Simulation summary

## monoclinic HfZrO₄ (space group Pc), Ti-on-Hf substitution, polar orthorhombic phase, Hf and Zr in alternate (001) planes, charge -2, spin 1, about C1 symmetry, nucleus: Zr with 7 O at 2.05 to 2.34 Å, 3.38 Å from the atom with the most spin
HSE results
remark: hardly checked against measurements for such a metal; the isotropic part is numerically unsure by about 3 MHz; the isotropic part lacks core polarization
⁹¹Zr Fermi contact term A_iso: 1.49 MHz

## a-InGaZnO₄ (cooling rate 270 K/ps), In atom (bonded to 5 O; 3.98 Å from the defect) at an O vacancy holding one H (charge +1; as H on metal; the missing O was bonded to 2 In and 1 Zn; nearest metals Zn at 1.9 Å, In at 2.1 Å, In at 2.3 Å, Ga at 3.2 Å and Ga at 3.3 Å)
HSE06 on r2SCAN geometries results
remark: such values missed their lab check, which had only other elements; a learned potential made the glass
nuclear quadrupole interaction constant C_Q(¹¹⁵In): 206 MHz

## clean β-Si₃N₄(0001) slab, C atom (in CH3; bonded to 3 H, and to Si of the surface; one of 2 alike) of reacted AlMe2Cl (split into Al (on N), 2 × CH3 (on Si) and Cl (on Si)), surface coverage 0.67 nm⁻²
PBEsol ΔSCF on r2SCAN+rVV10 geometries results
remark: not checked against measurements; the surface is metastable, as it has a lower form; other products may be lower
C 1s core-level shift with respect to C bound to 3 H and Al in gaseous dimethylaluminum chloride: -0.55 eV

## tetragonal (P42/nmc) Hf0.5Zr0.5O2 with Gd on 6.25% of the cation sites, Ce on 3.12% of the cation sites and compensating vacancies on 1.56% of the O sites, stress-free, one quasi-random Zr15Hf14Gd2CeO63 cell
DFT-LDA results
remark: the same calculation in r2SCAN+rVV10 missed its lab check
total energy relative to the ferroelectric orthorhombic phase (Pca21): -4.1 meV per formula unit

## H-terminated Si₀.₅Ge₀.₅(100)-(2×1) (one H per dimer atom), reaction Ge-H* + BCl3 → Ge-Cl* + BHCl2, supercell area of 1.22 nm²
ωB97M-V//r2SCAN+rVV10 results
remark: r2SCAN+rVV10 missed its lab check on barriers; one random arrangement of the alloy
ΔE‡ (from the adsorbed state): 0.60 eV
saddle-point energy relative to the isolated reactants: 0.24 eV

## orthorhombic ScSi (space group Cmcm), off-stoichiometric, +0.2 at.% Si
r2SCAN + dilute-defect thermodynamics results
remark: this method missed its lab check on diffusion in compounds; a lower path may exist
apparent activation energy of b-axis diffusion at 300 °C, Si vacancy mechanism, formation plus migration: 7.67 eV
Arrhenius activation energy of Db for the Si antisite-vacancy pair at 300 °C, including defect formation and migration: 2.45 eV
total effective activation energy along b for diffusion by vacancy pairs (divacancies) at 300 °C, formation plus migration: 5.48 eV
sum of effective formation and migration energies for Si interstitial diffusion along b at 300 °C: 3.65 eV

## reaction CF₃OO(g) + e⁻ → CF₃(g) + O₂⁻(g), parent molecule: trifluoromethylperoxyl radical
r2SCAN-D4//ωB97X-D3(BJ) results
remark: not checked against measurements
thermochemical threshold at 0 K: 1.20 eV

## Al interstitial in a-Zr₂Al₂O₇, q = +3, EF = Eg/2 above the VBM, average of the lowest-energy sites of all cells
PBEsol on r2SCAN geometries results
remark: not checked against measurements; a learned potential made the glass
solution energy referenced to bulk Al: -3.25 eV
solution energy relative to a free aluminum atom: -7.06 eV